compound; functional; remark; thermodynamic energy threshold E_thr at 0 K [eV]
gas-phase electron-impact dissociative ionization e + SiClBrI₂ → SiBrI₂⁺ + Cl + 2e; PBE0-D3(BJ)//ωB97X-D3(BJ); not checked against measurements; 11.65
reaction PdF₄(g) + e⁻ → PdF₃⁻(g) + F(g); ωB97M-V//ωB97X-D3(BJ); not checked against measurements; -3.36
reaction ReO₂Cl(g) + e⁻ → ReOCl(g) + O⁻(g); PBE0-D3(BJ)//ωB97X-D3(BJ); not checked against measurements; 5.25
gas-phase ion-pair formation e⁻ + NiCl2(OMe2) → NiCl2⁻ + Me2O⁺ + e⁻; B2GP-PLYP-D3(BJ)//ωB97X-D3(BJ); not checked against measurements; 7.38
reaction TaO(NH₂)₃(g) + e⁻ → Ta(NH₂)₃(g) + O⁻(g); r2SCAN-D4//ωB97X-D3(BJ); not checked against measurements; 7.16
dipolar dissociation (DD) channel e⁻ + MoOClBr → Br⁻ + [MoOCl]⁺ + e⁻ (gas phase); B2GP-PLYP-D3(BJ)//ωB97X-D3(BJ); not checked against measurements; 8.86
gas-phase ion-pair formation e⁻ + Si(allyl)Cl3 → Si(allyl)Cl2⁺ + Cl⁻ + e⁻; PBE0-D3(BJ)//ωB97X-D3(BJ); not checked against measurements; 8.16
gas-phase electron-impact dissociative ionization e + NbF₂ → NbF⁺ + F + 2e; B2GP-PLYP-D3(BJ)//ωB97X-D3(BJ); "not checked against measurements; an electronic state is unsure"; 13.98
gas-phase dissociative ionization e⁻ + SiMe2(NCO) → SiMe2⁺ + NCO + 2 e⁻; r2SCAN-D4//ωB97X-D3(BJ); not checked against measurements; 11.78
gas-phase dissociative electron attachment e⁻ + AlH(NHMe) → AlH⁻ + NHMe; PBE0-D3(BJ)//ωB97X-D3(BJ); not checked against measurements; 2.46
the gas-phase dissociative electron attachment e⁻ + WI2 → WI⁻ + I; PBE0-D3(BJ)//ωB97X-D3(BJ); "not checked against measurements; includes a large, rough spin-orbit shift; a ground state's spin is unsure"; 1.73
the gas-phase dissociative ionization e⁻ + SnCl2 → SnCl + Cl⁺ + 2 e⁻; PBE0-D3(BJ)//ωB97X-D3(BJ); not checked against measurements; 16.89
gas-phase dissociative ionization e⁻ + PdMe2 → PdMe⁺ + CH3 + 2 e⁻; ωB97M-V//ωB97X-D3(BJ); not checked against measurements; 9.84
reaction PCl₅(g) + e⁻ → PCl₄⁻(g) + Cl(g); ωB97M-V//ωB97X-D3(BJ); not checked against measurements; -1.35
ionizing electron–Te(SiH₃)Cl collision in the gas phase that yields the TeCl cation, a neutral SiH₃ fragment and 2 free electrons; PBE0-D3(BJ)//ωB97X-D3(BJ); not checked against measurements; 11.33
gas-phase dissociative electron attachment e⁻ + GeMe3F → GeMe2F⁻ + CH3; CCSD(T)//ωB97X-D3(BJ); not checked against measurements; 1.75